DFT results

Q: What does HSE06 on r2SCAN geometries give for W interstitial at the Lomer dislocation in elemental silicon (Si) in Fd-3m, cubic (Burgers vector 1/2⟨110⟩, line along ⟨110⟩, glide plane (001), core structure: 5/7 ring, one defect per 15.4 Å of line) (remark: not checked against measurements; the crystal between the cell's cores is strongly sheared)?
A: The thermodynamically stable defect charge state at the core, midgap Fermi level is 0.00 e, the ground-state charge of the defect in bulk material away from the dislocation, EF at the middle of the band gap is 0.00 e and the ε(+1/0) − E_VBM in the bulk is 0.37 eV.

Task: estimate the r2SCAN-D4//ωB97X-D3(BJ) result for the gas-phase dissociative ionization e⁻ + Mo(O)MeCl → MoOCl + CH3⁺ + 2 e⁻ (remark: not checked against measurements).
Answer: minimum energy thermochemically required for the reaction at 0 K 12.82 eV

Q: What does r2SCAN+rVV10//rev-vdW-DF2 give for SiBr₂Cl* dissociation into SiBr₂* and Cl* on the Si-terminated C49-TiSi₂(021) surface (a < c < b) (remark: not checked against measurements)?
A: The reaction energy E_rxn, non-interacting separate adsorbates is -0.71 eV.

Q: What does transition-state theory on rev-vdW-DF2//r2SCAN+rVV10 give for the reaction OH* → O* + H* (ligand's decomposition on a metal; following H2O → OH* + H) on Mo(110) clean surface (surface cell area 1.12 nm²)?
A: The lg(k/s⁻¹) at 100 °C is 6.3, the lg(k/s⁻¹) at 200 °C is 7.7, the lg(k/s⁻¹) at 300 °C is 8.7 and the lg(k/s⁻¹) at 400 °C is 9.3.

Task: estimate the HISS result for an O vacancy with added F near the interface of amorphous Al2O3 on amorphous InGaZn4O7 (0.4 Å into the amorphous Al2O3 from interface 2) (remark: one site in one model; shallow levels aren't counted).
Answer: charge state stable throughout the band gap of amorphous InGaZn₄O₇ 1 e

Task: estimate the transition-state theory on rev-vdW-DF2//r2SCAN+rVV10 result for the reaction Mo(CO)6 → Mo(CO)5* + CO at a full inhibitor layer of butylamine (bound by BuNH2 → C4H11N*; 1.7 per nm²), less one molecule per cell, on amorphous Si₃N₄ with surface densities of 4.3 NH₂ and 4.3 NH per nm² (surface cell area 1.16 nm², p = 10 Pa) (remark: not checked against measurements; its edge-sharing tetrahedra may be unusually reactive; one patch of a glass that a learned potential made; the slab has a lower form; with estimated vibrations).
Answer: log10 of the net rate per site in s⁻¹ at 150 °C, ignoring competing reactions -9.6, log10 of the net rate per site in s⁻¹ at 250 °C, ignoring competing reactions -7.8 and log10 of the net rate per site in s⁻¹ at 350 °C, ignoring competing reactions -6.6

Task: estimate the r2SCAN-D4//ωB97X-D3(BJ) result for the gas-phase EI fragmentation pathway CH₂SH + e⁻ → [CH₂]⁺ + SH + 2e⁻ (parent molecule: sulfanylmethyl radical) (remark: not checked against measurements).
Answer: minimum energy thermochemically required for the reaction at 0 K 14.35 eV

Q: What does r2SCAN+rVV10//rev-vdW-DF2 give for Mo/N-terminated β-Mo₂N(001) with adsorbed Mo(NH₂)(HF)F₅ (remark: the same calculation in rev-vdW-DF2 missed its lab check; may include the slab's own magnetism; some starts fell apart, so it may be short-lived)?
A: The ΔEf [Mo(s), HF(g), NH₃(g), H₂(g) reference] is -7.09 eV.

Q: What does HSE06 on r2SCAN geometries give for an O atom (bonded to 3 In at 2.08 to 2.20 Å) (the higher in coupling of 2 such) in non-crystalline In₂O₃ (defect-free, melt-quenched sample 1) (remark: such values missed their lab check; a learned potential made the glass)?
A: The ¹⁷O quadrupolar coupling constant C_Q is 3.69 MHz.

Q: What does transition-state theory on rev-vdW-DF2//r2SCAN+rVV10 give for HfI4 adsorbed on a full inhibitor layer of bis(dimethylamino)dimethylsilane (bound by SiMe2(NMe2)2 + H* → SiC4H12N* + C2H7N; 1.7 per nm²), less one molecule per cell, on a-HfO₂ with a surface OH coverage of 6.7 per nm² (surface cell area 1.19 nm², p = 10 Pa) (remark: not checked against measurements; one patch of a glass that a learned potential made; with estimated vibrations)?
A: The log10 of the equilibrium site occupancy (fraction of sites) by the intact molecule at 250 °C, neglecting reactions is -5.7.

Q: What does HSE06 on r2SCAN geometries give for an O atom (bonded to 2 Ga and 1 Zn; 2.91 Å from the defect) at an O vacancy holding one H (charge +1; as H on metal; the missing O was bonded to 2 In and 1 Zn; nearest metals In at 2.0 Å, In at 2.1 Å, Zn at 2.2 Å, Zn at 3.1 Å and Ga at 3.2 Å) in reduced-density amorphous InGaZnO₄ (ρ = 5.24 g cm⁻³) (remark: such values missed their lab check; a learned potential made the glass; the sign means little, as η is near 1)?
A: The ¹⁷O quadrupolar coupling constant C_Q is 3.62 MHz.

Q: What does r2SCAN+rVV10 give for the band of the Mo-O stretch of O bonded to Al and Mo (one mode per cell) at the reacting site after the step O-H* + MoF6 → O-MoF5* + HF on hydroxylated α-Al₂O₃(0001) (15.3 bridging OH/nm²) (1.4 nm² supercell) (remark: not checked against measurements; the product may have lower forms)?
A: The IR intensity per cell with the field normal to the surface is 180 km/mol.

Q: What does DFT-HSE06 give for N in an interstitial position in tetragonal germanium oxide (at the energy minimum of the migration path) (remark: not checked against measurements)?
A: The relaxation volume in charge state -1 with the Fermi level at the valence band maximum is 14.3 Å3 and the relaxation volume ΔV_rel of the -1 charge state, Fermi energy at the conduction band edge is 5.9 Å3.

Task: estimate the rev-vdW-DF2 result for an ordered monolayer of the alcohol C12H26O (R-OH → RO* + ½ H2, R = dodecyl) on bare Ru(0001) surface (grafting density 4.54 molecules/nm², 2 per simulation cell).
Answer: total number of gauche linkages in the tails 0 per cell, avg. no. of bonds to substrate 3 per molecule and average length of the bonds between the molecule's oxygen and surface ruthenium 2.17 Å

Task: estimate the r2SCAN+rVV10 result for the etch step (*O)3SiF + HF(g) → (*O)2SiF2 + *OH (HF breaking the Si-O back bond, with a neighbouring group of the surface as the proton's relay) on amorphous SiO₂ terminated with free OH groups at 1.4 per nm² (cleavage of the 1.62 Å bond of the Si initially coordinated by F at 1.58 Å and O at 1.62, 1.64 and 1.66 Å, cell area 1.45 nm²) (remark: one patch of a glass that a learned potential made; one site of one small amorphous model; the surface is metastable, as it has a lower form; charges from the smooth valence density).
Answer: Bader charge summed over all atoms from the incoming gas in the adsorbed-product configuration -0.17 e

Q: What does r2SCAN-D4//PBE0-D3(BJ) give for the gas-phase reaction RuCp2 + NH3 → RuCp(NH2) + CpH (remark: not checked against measurements; the saddle lies below the separated products; the barrier from the reactants' complex may be much higher)?
A: The Δ‡H (one step, 298 K, from separated reactants) is 195.1 kJ/mol.

Q: What does DFT-r2SCAN give for O_i in a-In-Zn-O (In:Zn = 5:1) (local structure when q = 0: peroxide unit, O–Zn/O–In = 1.95/2.36 Å for one O and 2.12/2.15 Å for the other, EC − EF = 0, energy referred to ½O₂) (remark: a learned potential made the glass; not checked against measurements, and a related check on crystals missed; one site in one model)?
A: The formation energy of the defect in the 0 charge state is 0.29 eV and the formation energy of the defect in the -2 charge state is -0.24 eV.

Q: What does rev-vdW-DF2//r2SCAN+rVV10 give for the reaction EtOH → OEt* + H* (by O-H scission; EtOH = ethanol) on monoclinic ZrO₂(-111), hydroxylated (4.5 bridging OH per nm²) (1.33 nm² surface unit cell) (remark: r2SCAN+rVV10 missed its lab check on barriers; a lower path may exist)?
A: The ETS − E(separated reactants) is -0.74 eV.

Q: What does rev-vdW-DF2 give for SiH2I adsorbed on Si-terminated IrSi(011) (axes b < a < c) (remark: this method missed its lab check; some starts fell apart, so it may be short-lived)?
A: The formation energy taking SiH₄(g), HI(g) and H₂(g) as reference states is -2.59 eV.

Q: What does PBEsol + Boltzmann transport with a constant mean free path give for LiPt₂ in Fd-3m, cubic (cell and coordinates from the r²SCAN meta-GGA) (remark: the same calculation in r2SCAN missed its lab check)?
A: The apparent carrier density 1/(e·abs(⟨RH⟩)) at 295 K is 3.75 ×10²² cm⁻³ and the Hall mobility per nm of mean free path at 295 K is 1.32 cm² V⁻¹ s⁻¹.

Q: What does ωB97M-V//r2SCAN+rVV10 give for the reaction HfI4 → HfI3* + I* on a-TiO₂ with a surface OH coverage of 4.1 per nm² (1.46 nm² surface unit cell) (remark: not checked against measurements; one patch of a glass that a learned potential made; other bonds change too)?
A: The E(adsorbed products) − E(separated reactants) is -1.71 eV.

Task: estimate the transition-state theory on r2SCAN+rVV10 result for the reaction C11H19O2* + H2O → Hthd + OH* at a full inhibitor layer of 2,2,6,6-tetramethyl-3,5-heptanedione (enol) (bound by Hthd → C11H19O2* + ½ H2; 1.3 per nm²) on clean Cu(111) surface (surface cell area 1.48 nm², p = 10 Pa) (remark: this method missed its lab check on layers' densities and losses).
Answer: Arrhenius activation energy of the gaseous product's desorption step, 250 °C 0.93 eV, log10 of the prefactor of desorption of the gaseous product in s⁻¹ at 250 °C 18.0, log10 of the rate coefficient for desorption of the gaseous product in s⁻¹ at 250 °C 9.1 and log10 γ (γ = reaction probability per collision) at 250 °C -5.5

Q: What does rev-vdW-DF2 on r2SCAN+rVV10 geometries give for one CH4 molecule in SiOCN (amorphous, 11 at% H, model formula Si₄₀O₄₀N₁₈C₁₀H₁₄) (bottleneck geometry for a single cell: centre to nearest atom of the empty glass 1.83 Å, ring composition 7 Si, 2 N and 5 O, shortest guest–glass separation H···O 1.96 Å) (remark: not checked against measurements; the glass is a bond-switching model)?
A: The permeation activation energy EP (maximum along the most favorable pathway through the glass, measured from the free gas) is 3.11 eV and the ETS − E_min for diffusion (TS: highest point of the easiest path through the glass, min: lowest-energy site) is 3.50 eV.

Task: estimate the r2SCAN with semicore states result for an In atom (bonded to 5 O at 2.06 to 2.18 Å) in amorphous 2:2:1 indium-gallium-zinc oxide (defect-free, melt-quenched sample 2) (remark: such values missed their lab check, which had only other elements; a learned potential made the glass; the sign means little, as η is near 1).
Answer: QCC C_Q for In-115 216 MHz

Q: What does PBE0-D3(BJ)//ωB97X-D3(BJ) give for the gas-phase dissociative ionization e⁻ + SnCl3(acac) → SnCl2(acac)⁺ + Cl + 2 e⁻ (acac: acetylacetonato) (remark: not checked against measurements)?
A: The minimum energy thermochemically required for the reaction at 0 K is 10.05 eV.

Task: estimate the DFT-r2SCAN result for B segregated to the coincidence interface between Rh(111) and N-terminated wurtzite AlN(000-1) (most stable interstitial site, one solute atom per 0.75 nm², matched at 4:3 surface cells, rotated by 30°, AlN strained by -0.1% and -0.1%) (remark: not checked against measurements; an idealized interface, with no sites tried inside the AlN).
Answer: E_seg vs. interstitial solute in bulk Rh (E_seg < 0: segregation favored) -0.40 eV

Q: What does DFT (LDA) give for Sr-site-substituted SrHfO₃ in the perovskite structure (1 Mg per 8 f.u.) (stress-free, space group Pm, pseudocubic axes a ≤ b ≤ c) (remark: not checked against measurements; includes local shifts around the defects)?
A: The average polar displacement of Hf along a is 0.026 Å, the avg. Hf polar shift ∥ b is 0.000 Å, the c component of the average Hf polar displacement is 0.053 Å and the ionic dipole moment per unit volume from formal charges is 14.3 μC/cm².

Task: estimate the HSE06//r2SCAN+rVV10 result for the reaction O(surface) + Br2(g) → 2 Br(surface) + 1/2 O2(g) on initially bare wurtzite ZnO(10-10) after O → 2 Br substitution of 0.7 O per nm² (surface unit cell of 1.34 nm²) (remark: not checked against measurements).
Answer: average reaction energy from zero to this coverage -0.99 eV

Task: estimate the r2SCAN+rVV10//PBE0-D3(BJ) result for the gas-phase reaction N(CH3)3 → N(CH3)2 + CH3.
Answer: molar enthalpy of reaction at 298 K 291.9 kJ/mol

Q: What does HSE06 on r2SCAN geometries give for an O atom (bonded to 4 In; 3.56 Å from the defect) at an O vacancy (charge 0; the missing O was bonded to 3 In; nearest metals In at 2.0 Å, In at 2.1 Å, In at 2.3 Å, In at 2.9 Å and Zn at 3.2 Å) in amorphous In-Ga-Zn oxide (In:Ga:Zn = 10:1:1) (remark: such values missed their lab check; a learned potential made the glass; it may ionize in a larger cell)?
A: The ¹⁷O quadrupolar coupling constant C_Q is 1.40 MHz.

Q: What does rev-vdW-DF2 give for an adlayer of NiCp on Ni/Si-terminated NiSi(111) (1.16 nm² surface supercell)?
A: The work function at an adsorbate density of 3.5 nm⁻² is 4.32 eV, the average Bader charge per adsorbate at a coverage of 3.5 nm⁻² is -0.32 e, the work function at an adsorbate density of 4.3 nm⁻² is 4.34 eV and the average Bader charge per adsorbate at a coverage of 4.3 nm⁻² is -0.35 e.

Task: estimate the LAK on r2SCAN geometries result for a Ga atom (neighbours O at 1.81, 1.85 and 1.97 Å; nearest metal Ga at 2.87 Å; 1.75 Å from the defect) with the most spin in its sphere at an O vacancy (charge +1; the missing O was bonded to 1 In and 2 Ga; nearest metals Ga at 1.7 Å, In at 2.0 Å, Ga at 2.4 Å, Zn at 2.7 Å and Ga at 3.6 Å) in amorphous In-Ga-Zn oxide (In:Ga:Zn = 1:2:1) (remark: a learned potential made the glass; this form is never the stable one in HSE06).
Answer: site-projected s spin magnetisation (PAW sphere) 0.082 electrons, atomic p spin population (PAW sphere) 0.092 electrons and d contribution to the atomic spin moment inside the PAW sphere 0.007 electrons